crystal; case; theory; remark; result
a-SiO2 with 4.1 OH/nm²; "reaction O-Si(SiCl3)Cl2* + H2O → O-Si(SiCl3)Cl(OH)* + HCl (co-reactant's ligand exchange; following O-H* + Si2Cl6 → O-Si(SiCl3)Cl2* + HCl; the grafted Si is bonded to one O of the surface; SiCl3 = trichlorosilyl), surface cell area 1.45 nm²"; r²SCAN+rVV10; one patch of a glass that a learned potential made; "zero-point energy correction to the activation energy from the adsorbed state -0.03 eV; zero-point energy correction to the transition-state energy relative to the separated reactants 0.07 eV; ZPE(adsorbed state before reaction) − ZPE(separated reactants) 0.10 eV; zero-point energy correction to the reaction energy from the separated reactants to the separated products -0.04 eV"
Si(111) with one H on each top Si atom; etch step (*Si)GeH2F + HF(g) → *SiH + GeH2F2(g) (HF breaking the last Ge-Si back bond), surface unit cell of 1.15 nm²; r²SCAN+rVV10; -; "zero-point correction to the activation barrier from the adsorbed state -0.13 eV; zero-point energy correction to the transition-state energy, relative to the separated reactants -0.06 eV; ZPE correction to E_ads before reaction 0.07 eV; zero-point energy correction to the reaction energy, from separated reactants to separated products 0.01 eV"